With r2SCAN+rVV10, we obtain for a 3-atom Cu cluster on monolayer WSe2 (lowest flat-lying form) a shortest Cu-Cu distance in the cluster of 2.27 Å, a nearest-neighbour distance to surface Se of 2.32 Å, a Σq_Bader over the cluster atoms of 0.34 e, a Hirshfeld net spin population N↑ − N↓ of the cluster of 0.3 μ_B and a cluster–substrate binding energy excluding the relaxation of the detached cluster (positive = bound) of 1.92 eV.
Calculations on a 5-atom Cu cluster on bare hexagonal La2O3(0001) (most stable flat-lying geometry) with r2SCAN+rVV10 yield a shortest Cu-Cu distance in the cluster of 2.34 Å, a nearest-neighbour distance to surface O of 1.96 Å, a Σq_Bader over the cluster atoms of 0.04 e, a Hirshfeld net spin population N↑ − N↓ of the cluster of 0.6 μ_B and a cluster–substrate binding energy excluding the relaxation of the detached cluster (positive = bound) of 4.38 eV.
With r2SCAN+rVV10, we obtain for Cu6 cluster on Pt(111) (most stable flat-lying geometry) (remark: the program warned about an electronic state) a shortest Cu-Cu distance in the cluster of 2.50 Å, a nearest-neighbour distance to surface Pt of 2.47 Å, a Σq_Bader over the cluster atoms of 1.35 e, a Hirshfeld net spin population N↑ − N↓ of the cluster of 0.0 μ_B and a cluster–substrate binding energy excluding the relaxation of the detached cluster (positive = bound) of 12.49 eV.
With r2SCAN+rVV10, we obtain for Cu_3/ZrN(100) (clean surface) (most stable flat-lying geometry) a shortest Cu-Cu distance in the cluster of 2.35 Å, a nearest-neighbour distance to surface N of 2.01 Å, a Σq_Bader over the cluster atoms of -0.82 e, a Hirshfeld net spin population N↑ − N↓ of the cluster of 0.0 μ_B and a cluster–substrate binding energy excluding the relaxation of the detached cluster (positive = bound) of 5.45 eV.
Calculations on an adsorbed Cu 3-mer on O-modified Mo(110) (2×1 adlayer, θ = 1/2, threefold-coordinated sites) (most favorable stacked or standing-up configuration) with r2SCAN+rVV10 yield a shortest Cu-Cu distance in the cluster of 2.29 Å, a nearest-neighbour distance to surface O of 1.93 Å, a Σq_Bader over the cluster atoms of 0.51 e, a Hirshfeld net spin population N↑ − N↓ of the cluster of 0.0 μ_B and a cluster–substrate binding energy excluding the relaxation of the detached cluster (positive = bound) of 4.70 eV.
Calculations on a 6-atom Cu cluster on Si(111), with one CH3 on each top Si atom (lowest flat-lying form) with r2SCAN+rVV10 yield a shortest Cu-Cu distance in the cluster of 2.31 Å, a nearest-neighbour distance to surface H of 2.02 Å, a Σq_Bader over the cluster atoms of 0.07 e, a Hirshfeld net spin population N↑ − N↓ of the cluster of 0.0 μ_B and a cluster–substrate binding energy excluding the relaxation of the detached cluster (positive = bound) of 1.04 eV.
With r2SCAN+rVV10, we obtain for a 6-atom Cu cluster on β-Si3N4(0001) with 6.0 Si-H and 6.0 NH per nm² (most stable flat-lying geometry) (remark: the flat form isn't level) a shortest Cu-Cu distance in the cluster of 2.29 Å, a nearest-neighbour distance to surface H of 1.66 Å, a Σq_Bader over the cluster atoms of -0.04 e, a Hirshfeld net spin population N↑ − N↓ of the cluster of 0.0 μ_B and a cluster–substrate binding energy excluding the relaxation of the detached cluster (positive = bound) of 2.16 eV.
Calculations on Cu4 cluster on Ir(111) (most stable flat-lying geometry) with r2SCAN+rVV10 yield a shortest Cu-Cu distance in the cluster of 2.48 Å, a nearest-neighbour distance to surface Ir of 2.47 Å, a Σq_Bader over the cluster atoms of 0.73 e, a Hirshfeld net spin population N↑ − N↓ of the cluster of 0.0 μ_B and a cluster–substrate binding energy excluding the relaxation of the detached cluster (positive = bound) of 9.29 eV.
Calculations on a 5-atom Cu cluster on TiN(111), with a full layer of NH in the places of the next N (lowest flat-lying form) with r2SCAN+rVV10 (remark: a lower flat form between the capping groups may have been missed; an idealized termination) yield a shortest Cu-Cu distance in the cluster of 2.28 Å, a nearest-neighbour distance to surface H of 2.35 Å, a Σq_Bader over the cluster atoms of -0.27 e, a Hirshfeld net spin population N↑ − N↓ of the cluster of 0.0 μ_B and a cluster–substrate binding energy excluding the relaxation of the detached cluster (positive = bound) of 1.62 eV.
Calculations on a 3-atom Cu cluster on Ru(0001), with a full layer of H in fcc hollows (most favorable stacked or standing-up configuration) with r2SCAN+rVV10 yield a shortest Cu-Cu distance in the cluster of 2.31 Å, a nearest-neighbour distance to surface H of 1.88 Å, a Σq_Bader over the cluster atoms of 0.44 e, a Hirshfeld net spin population N↑ − N↓ of the cluster of 0.0 μ_B and a cluster–substrate binding energy excluding the relaxation of the detached cluster (positive = bound) of 4.87 eV.
With GGA-PBEsol, we obtain for a 6-atom Cu cluster on bare RuAl(110) (lowest flat-lying form) a shortest Cu-Cu distance in the cluster of 2.45 Å, a nearest-neighbour distance to surface Ru of 2.39 Å, a Σq_Bader over the cluster atoms of -1.04 e, a Hirshfeld net spin population N↑ − N↓ of the cluster of 0.0 μ_B and a cluster–substrate binding energy excluding the relaxation of the detached cluster (positive = bound) of 11.91 eV.
Calculations on Cu_3 on the (101) surface of α-cristobalite SiO₂ bearing 4.9 Cl atoms per nm² (most favorable stacked or standing-up configuration) with r2SCAN+rVV10 yield a shortest Cu-Cu distance in the cluster of 2.25 Å, a nearest-neighbour distance to surface Cl of 2.25 Å, a Σq_Bader over the cluster atoms of 0.05 e, a Hirshfeld net spin population N↑ − N↓ of the cluster of 0.7 μ_B and a cluster–substrate binding energy excluding the relaxation of the detached cluster (positive = bound) of 1.29 eV.
Calculations on a cluster of 3 Cu atoms on a 4H-SiC(0001) surface whose top-layer Si atoms are each terminated by a single H (most stable flat-lying geometry) with r2SCAN+rVV10 yield a shortest Cu-Cu distance in the cluster of 2.27 Å, a nearest-neighbour distance to surface H of 1.51 Å, a Σq_Bader over the cluster atoms of -0.03 e, a Hirshfeld net spin population N↑ − N↓ of the cluster of 0.5 μ_B and a cluster–substrate binding energy excluding the relaxation of the detached cluster (positive = bound) of 1.42 eV.
Calculations on a 5-atom Cu cluster on W(110) (lowest heaped or upright form) with r2SCAN+rVV10 yield a shortest Cu-Cu distance in the cluster of 2.33 Å, a nearest-neighbour distance to surface W of 2.49 Å, a Σq_Bader over the cluster atoms of -0.84 e, a Hirshfeld net spin population N↑ − N↓ of the cluster of 0.0 μ_B and a cluster–substrate binding energy excluding the relaxation of the detached cluster (positive = bound) of 11.21 eV.
With r2SCAN+rVV10, we obtain for Cu2 cluster adsorbed on the bare WC(0001) surface with W termination (most stable flat-lying geometry) a shortest Cu-Cu distance in the cluster of 2.62 Å, a nearest-neighbour distance to surface W of 2.47 Å, a Σq_Bader over the cluster atoms of -0.52 e, a Hirshfeld net spin population N↑ − N↓ of the cluster of 0.0 μ_B and a cluster–substrate binding energy excluding the relaxation of the detached cluster (positive = bound) of 5.91 eV.
With r2SCAN+rVV10, we obtain for a 3-atom Cu cluster on Ge(100)-(2×1), with one H on each dimer atom (lowest heaped or upright form) a shortest Cu-Cu distance in the cluster of 2.32 Å, a nearest-neighbour distance to surface H of 1.62 Å, a Σq_Bader over the cluster atoms of 0.20 e, a Hirshfeld net spin population N↑ − N↓ of the cluster of 0.0 μ_B and a cluster–substrate binding energy excluding the relaxation of the detached cluster (positive = bound) of 3.78 eV.
With r2SCAN+rVV10, we obtain for a 3-atom Cu cluster on Al(111) (lowest heaped or upright form) a shortest Cu-Cu distance in the cluster of 2.31 Å, a nearest-neighbour distance to surface Al of 2.40 Å, a Hirshfeld net spin population N↑ − N↓ of the cluster of 0.0 μ_B and a cluster–substrate binding energy excluding the relaxation of the detached cluster (positive = bound) of 5.27 eV.
With r2SCAN+rVV10, we obtain for a supported Cu_3 cluster on 1L PtSe₂ (1T polytype) (most favorable stacked or standing-up configuration) a shortest Cu-Cu distance in the cluster of 2.28 Å, a nearest-neighbour distance to surface Se of 2.38 Å, a Σq_Bader over the cluster atoms of 0.53 e, a Hirshfeld net spin population N↑ − N↓ of the cluster of 0.0 μ_B and a cluster–substrate binding energy excluding the relaxation of the detached cluster (positive = bound) of 3.28 eV.